Compound & Space group & System & Theory & Remark & Result \\
\hline
wurtzite GaN & P6$_{3}$mc, #186 & substitutional B impurity at the Ga site adjacent to a substitutional Al impurity at the Ga site (BGa–AlGa), charge +1, Cs symmetry, local vibrational mode: the 7th highest of 10 found about its light atoms, in a phonon gap & r2SCAN meta-GGA & further local modes may be missing & proportion of the vibrational mode's kinetic energy carried by an N neighbour 1.53 Å away from the B of the defect (greater share of 2 such neighbours) 0.20; mode kinetic energy fraction on N at 1.53 Å from the defect B atom (lower value of 2 such neighbors) 0.20; proportion of the vibrational mode's kinetic energy localised on the boron of the defect 0.18; squared amplitude of the normalised mass-weighted eigenvector on one N atom at a distance of 1.54 Å from the defect B 0.14; squared amplitude of the normalised mass-weighted eigenvector on one N atom at a distance of 1.88 Å from the defect Al 0.06; proportion of the vibrational mode's kinetic energy localised on the aluminum of the defect 0.03 \\
monoclinic HfO2 & P21/c & Si on Hf's site next to interstitial Cu, charge 0, C1 symmetry, local vibrational mode: the 2nd highest of 2, mainly a stretch of O-Si & r2SCAN meta-GGA & - & proportion of the vibrational mode's kinetic energy carried by an O neighbour 1.64 Å away from the Si of the defect (greater share of 2 such neighbours) 0.53; mode kinetic energy fraction on O at 1.64 Å from the defect Si atom (lower value of 2 such neighbors) 0.23; proportion of the vibrational mode's kinetic energy localised on the silicon of the defect 0.17 \\